Simulation summary

We ran vdW-DF-C09 on RhZnF6 [R-3, No. 148] and found that its calculated bandgap energy is 0.00 eV.

When ZrV4W [F-43m] (at 9 GPa) is calculated with HISS, the calculated bandgap energy is 0.00 eV.

We ran HSE06 hybrid DFT on Mn2Y4Zn3Mg3 [I4/mmm, No. 139] and found that its calculated bandgap energy is 0.00 eV.

We ran TPSSh on AgScTe2 [P-3m1, No. 164] and found that its calculated bandgap energy is 0.68 eV.

When HfY2MgO6 [R-3, No. 148] (using the MgLa2HfO6 cell parameters) is calculated with GGA-PBEsol, the calculated bandgap energy is 4.13 eV.

We ran HISS on BeCd4Se5 [I-4] and found that its calculated bandgap energy is 2.32 eV.

When ZnBeS2 [P-4m2, No. 115] is calculated with DD-r2SCANH, the calculated bandgap energy is 4.59 eV.

We ran HSEsol on Ga3As2Sb [Pmn21, No. 31] (using the Al3As2Sb cell parameters) and found that its calculated bandgap energy is 0.54 eV.

We ran DFT-LDA on MoIrZn [P4mm] and found that its calculated bandgap energy is 0.00 eV.

When Hg3S2Se [P63mc, No. 186] is calculated with HISS, the calculated bandgap energy is 0.45 eV.

We ran rMS-RPBEl on GaAl3PN2As [Pm] and found that its calculated bandgap energy is 0.00 eV.

We ran GGA-PBEsol on AuNi4Yb [F-43m, No. 216] and found that its calculated bandgap energy is 0.00 eV.

When Sc2Sr3O5S [P4/mmm, No. 123] ((001) plane strained biaxially by +1.5%) is calculated with M08-HX, the calculated bandgap energy is 6.78 eV.

We ran HSE06 hybrid DFT on Ti4C2GeZn [P-6m2, No. 187] (using the Ti4C2GeSn cell parameters) and found that its calculated bandgap energy is 0.00 eV.

We ran HSE06 hybrid DFT on Ti3ZrSi4 [Cm, No. 8] ([100] axis strained by +2%, remaining dimensions unchanged) and found that its calculated bandgap energy is 0.00 eV.

We ran GGA-PBEsol on VTiCSi [P-3m1, No. 164] and found that its calculated bandgap energy is 0.00 eV.

When ErSF [P4/nmm, No. 129] is calculated with HSE06 hybrid DFT (remark: not the ground state), the calculated bandgap energy is 0.00 eV.

We ran DSH on ZrSc2CaO6 [R-3, No. 148] and found that its calculated bandgap energy is 7.87 eV.

When GaCuMn [P63/mmc, No. 194] is calculated with vdW-DF, the calculated bandgap energy is 0.00 eV.

When ZrCaTeO6 [P312, No. 149] is calculated with HSE06 hybrid DFT, the calculated bandgap energy is 4.54 eV.

When Sn5SSe3Te [R3m, No. 160] ([0001] axis strained by +1.5%, remaining dimensions unchanged) is calculated with HSE06 hybrid DFT (remark: doubtful: a control may not isolate what it is meant to, or may not be quite as described), the calculated bandgap energy is 0.35 eV.

When In2PAs [P3m1] is calculated with HSEsol, the calculated bandgap energy is 0.72 eV.

We ran TPSS on GaCd [P-6m2, No. 187] (using the MgGa cell parameters) and found that its calculated bandgap energy is 0.00 eV.

We ran r2SCAN meta-GGA on RuMn3Y2Si4 [C222, No. 21] and found that its calculated bandgap energy is 0.00 eV.

We ran HSE06 hybrid DFT on Pd5Pt [Cmmm, No. 65] and found that its calculated bandgap energy is 0.00 eV.

When NiMg [R-3m, No. 166] is calculated with PBEsol+DMFT, the calculated bandgap energy is 0.00 eV.

When Pb5Ge3Si2 [R3m, No. 160] (using the Sn5Ge3Si2 cell parameters) is calculated with HSE06 hybrid DFT, the calculated bandgap energy is 0.00 eV.

When SnGeSi2O8 [Cmmm, No. 65] is calculated with HSE06 hybrid DFT, the calculated bandgap energy is 4.67 eV.

When SrCaIr2Fe2Sn4 [C222] is calculated with r2SCAN+rVV10 (remark: not the ground state), the calculated bandgap energy is 0.00 eV.

When NbTaN2 [Pmma, No. 51] is calculated with HSE06 hybrid DFT, the calculated bandgap energy is 0.00 eV.

When Au4V3Nb [I4/mmm, No. 139] is calculated with PBEsol+SOC, the calculated bandgap energy is 0.00 eV.

We ran HSE06 hybrid DFT on SnZn2GeP4 [I-4, No. 82] and found that its calculated bandgap energy is 1.89 eV.